Calculated properties

1. CrMn2Fe5 (I4/mmm): DFT (r2SCAN) mean interband ε2 from 800 to 2500 nm 44
2. Ta₂Ga₂Al (C2/c): DFT (r2SCAN) mean interband ε2 from 800 to 2500 nm 29
3. LaSc2Zn3 (P4/mmm): DFT (r2SCAN) mean interband ε2 from 800 to 2500 nm 28
4. Pt₂Ag₅Au₅ (C2/m): DFT (r2SCAN) mean interband ε2 from 800 to 2500 nm 39
5. Sc₂Rh₃Si₅ (C2/c): DFT (r2SCAN) mean interband ε2 from 800 to 2500 nm 30
6. Y₃AlN (Pm3̄m): DFT (r2SCAN) mean interband ε2 from 800 to 2500 nm 4.5
7. Sr₂NiAs₃ (Fmmm): DFT (r2SCAN) mean interband ε2 from 800 to 2500 nm 13
8. CaCu4Sn2 (I4/mcm): DFT (r2SCAN) mean interband ε2 from 800 to 2500 nm 20
9. BaCo₂Si₂ (I4/mmm): DFT (r2SCAN) mean interband ε2 from 800 to 2500 nm 25
10. Hf₆O (R3̄): DFT (r2SCAN) mean interband ε2 from 800 to 2500 nm 37
11. SrAlSi (I41md): DFT (r2SCAN) mean interband ε2 from 800 to 2500 nm 11
12. W₄Al₁₁ (P1̄): DFT (r2SCAN) mean interband ε2 from 800 to 2500 nm 18
13. Y₂IrAgGa₄ (Amm2): DFT (r2SCAN) mean interband ε2 from 800 to 2500 nm 28
14. Cu₃Au (P6₃/mmc): DFT (r2SCAN) mean interband ε2 from 800 to 2500 nm 17
15. EuCo₂Si₂ (I4/mmm): DFT (r2SCAN) mean interband ε2 from 800 to 2500 nm 31
16. ThCr2Si2-type BaRh2As2 (I4/mmm): DFT (r2SCAN) mean interband ε2 from 800 to 2500 nm 17
17. TaPt₆Cu₅ (Cmmm): DFT (r2SCAN) mean interband ε2 from 800 to 2500 nm 42
18. Pd₄Cu₅Ge (P1̄): DFT (r2SCAN) mean interband ε2 from 800 to 2500 nm 39
19. SrLaGa2 (P21/m): DFT (r2SCAN) mean interband ε2 from 800 to 2500 nm 26
20. BaZn (Pm3̄m): DFT (r2SCAN) mean interband ε2 from 800 to 2500 nm 21
21. LaPd₄Ga₂ (P4₂/mnm): DFT (r2SCAN) mean interband ε2 from 800 to 2500 nm 39
22. MnCo₂ZnC (P4/mmm): DFT (r2SCAN) mean interband ε2 from 800 to 2500 nm 24
23. Pd₂Au₅Ga (Pbam): DFT (r2SCAN) mean interband ε2 from 800 to 2500 nm 48
24. Y₂Ru₂Al (Immm): DFT (r2SCAN) mean interband ε2 from 800 to 2500 nm 39
25. Pd₅PtGa₂ (Pbam): DFT (r2SCAN) mean interband ε2 from 800 to 2500 nm 27
26. Y₃Bi₂Te (P3̄m1): r2SCAN+rVV10 mean interband ε2 from 800 to 2500 nm 2.7
27. CaYZn (I4mm): DFT (r2SCAN) mean interband ε2 from 800 to 2500 nm 37
28. Pt₅CuSi (P4/mmm): DFT (r2SCAN) mean interband ε2 from 800 to 2500 nm 41
29. TbPuPBr₂ (P3m1): r2SCAN+rVV10 mean interband ε2 from 800 to 2500 nm 9.5
30. Mg₂CuAu₈ (Immm): DFT (r2SCAN) mean interband ε2 from 800 to 2500 nm 50
31. Pt2CdZn (P4/mmm): DFT (r2SCAN) mean interband ε2 from 800 to 2500 nm 14
32. Ti2MnNiIr2Ga2 (P-4m2): DFT (r2SCAN) mean interband ε2 from 800 to 2500 nm 28